Simulation summary

We ran r2SCAN+rVV10 on the (010) surface of Sc2ZrNiAu2Al3 (Amm2, orthorhombic) (6.2 Å thick layer) and found that its surface energy is 1.94 J/m^2.
When the (11-20) surface of Cd2Zn2S3Te (R3m, rhombohedral) (6.1 Å thick layer) is calculated with HSE06 hybrid DFT, the E_vac − E_CBM is 3.50 eV.
We ran r2SCAN meta-GGA on the (110) surface of MgCdSSe (P4/mmm, tetragonal) (16.3 Å thick layer) and found that its E_vac − E_VBM is 5.11 eV.
When BaZn2AlSn (I4mm) is calculated with r2SCAN+D3(BJ)+SOC, the density of electronic states g(E) within roughly 0.2 eV on either side of the Fermi level is 0.322 states/eV per atom.
When Pt4AgZn5 (P4/mmm, tetragonal) is calculated with DFT (PBEsol), the compression modulus is 175 GPa.
When the (001) surface of RbBeI3 (C2/m, monoclinic) (18.0 Å thick layer) is calculated with PET-OMAD-S (machine-learned potential), the surface energy is 0.03 J/m^2.
When an Al_{Zn} center in Zr2CoZn (P4/mmm, tetragonal) (1/8 substitution) is calculated with r2SCAN meta-GGA, the density of electronic states g(E) within roughly 0.4 eV on either side of the Fermi level is 0.578 states/eV per atom, the net μ_spin per cell is 0.002 μ_B and the highest spin moment of any atom is 1.619 μ_B.
We ran r2SCAN+D3(BJ)-ATM+SOC on the (10-10) surface of Ti6AuAs2 (P-62m, hexagonal) (18.2 Å thick layer) and found that its work function Φ is 4.05 eV.
We ran TASK on a Zn_{Al} center (site 1 of 2) in Ga2Al3N5 (I4/mmm, tetragonal) (1/15 substitution) (remark: doubtful: the moment doesn't fit the electron count, so bands are partly filled on this k-mesh) and found that its net μ_spin per cell is 0.698 μ_B and its highest spin moment of any atom is 0.052 μ_B.
When an atomically thin sheet of Hf2NbTe6 (C2/m, monoclinic) (layer count 1) is calculated with r2SCAN+D3(BJ), the work function Φ is 4.75 eV.
When a (101)-oriented film of Ta4FeRh (around 8 Å in thickness) is calculated with SG4, the density of electronic states g(E) within roughly 0.2 eV on either side of the Fermi level is 1.143 states/eV per atom.
We ran HSE06 hybrid DFT on a Na_{Cu} center in stannite-type copper zinc germanium selenide (1/8 substitution) (remark: doubtful) and found that its theoretical largest Eg near the Fermi energy is 0.939 eV. Experimentally, undoped Cu2ZnGeSe4 (phase not stated) has a band gap of 1.63 eV (direct).
We ran r2SCAN+D3(BJ) on an atomically thin sheet of GaAlSe3 (C2/m, monoclinic) (2-layer slab) and found that its E_vac − E_VBM is 6.26 eV.
We ran MACE-MPA-0 (machine-learned potential) on Ir substituting for In in φ-AgIn2 (I4/mcm) (1 in 16) and found that its substitutional energy is 0.64 eV.
When TiNb4TaC6 (P1, triclinic) is calculated with r2SCAN meta-GGA, the length of lattice vector a is 3.151 Å, the cell length b is 6.304 Å and the unit-cell parameter c is 7.044 Å.
When SrV3O7 (Pmmn, orthorhombic) is calculated with r2SCAN+rVV10 (remark: doubtful: it relaxed to a cell whose proportions differ from the given one's by over 8%), the highest spin moment of any atom is 0.779 μ_B.
When the (001) surface of uranium dodecaboride (UB12) (Fm-3m, cubic) (7.4 Å thick layer) is calculated with DFT (PBEsol), the surface energy is 4.21 J/m^2.
When BaTeSe (Imm2, orthorhombic) is calculated with PET-MAD-S 1.6 (machine-learned potential), the softest optical mode frequency at q = 0 (negative if unstable) is -48.59 cm-1.
We ran HSE06 hybrid DFT on a neutral Ni-on-V antisite (site 1 of 2) in V3NiO8 (C2) (24-atom cell) and found that its density of electronic states g(E) within roughly 0.4 eV on either side of the Fermi level is 0.004 states/eV per atom, its net μ_spin per cell is 7 μ_B and its highest spin moment of any atom is 2.118 μ_B.
We ran optPBE-vdW on TiIr5 (Cmmm, orthorhombic) and found that its density of electronic states g(E) within roughly 0.2 eV on either side of the Fermi level is 0.831 states/eV per atom.
When a Si_{Ga} center in Pt2Ga2Al (P-3m1, trigonal) (1/18 substitution) is calculated with r2SCAN meta-GGA, the substitutional energy is 0.48 eV.
We ran HSE06 hybrid DFT on a neutral Ni_{As} center in NiBiAsO5 (P-1, triclinic) (periodic cell with 32 atoms) (remark: doubtful) and found that its theoretical largest Eg near the Fermi energy is 1.710 eV.
We ran MACE-MPA-0 (machine-learned potential) on MoAu2 (Cmcm, orthorhombic) and found that its atomic volume is 16.9 Å^3/atom.
When a neutral S_{As} center in Sn4AsSeS2 (P2/m, monoclinic) (32-atom cell, chemical potentials of the pure elements) is calculated with HSE06 hybrid DFT (remark: doubtful: it includes the strain energy of another functional's geometry), the formation enthalpy is -0.96 eV.